Calculated properties

Task: estimate the hybrid DFT (HSE06) result for O-site N near the a-Al2O3/a-InGa3Zn2O8 interface (site with 2 Al and 1 Ga neighbors in amorphous Al2O3, 1.2 Å away from interface 1) (remark: one site in one model; a metastable level; includes a wider rearrangement of the stack; not converged with the cell's size; an unsure charge correction; this method missed its lab check; includes rebonding).
Answer: vertical charge transition level above the VBM of amorphous InGa3Zn2O8 (charge +4 → +3) 3.26 eV, reorganization energy in the final charge state, q = +4 → +3 1.37 eV and configuration coordinate displacement ΔQ for the +4/+3 transition 13.9 amu^½ Å

Task: estimate the hybrid DFT (HSE06) result for interstitial oxygen near the interface between amorphous HfO2 and the underlying amorphous InGa3Zn2O8 (1.1 Å deep in a-InGa3Zn2O8 from interface 1, 1 Hf + 1 O bonded in charge state +2, 1 Ga + 1 Hf + 1 In bonded in charge state -2) (remark: one site in one model; this method missed its lab check; includes rebonding).
Answer: vertical charge transition level above the VBM of amorphous InGa3Zn2O8 (charge +1 → 0) 3.59 eV, reorganization energy in the final charge state, q = +1 → 0 2.18 eV and configuration coordinate displacement ΔQ for the +1/0 transition 19.5 amu^½ Å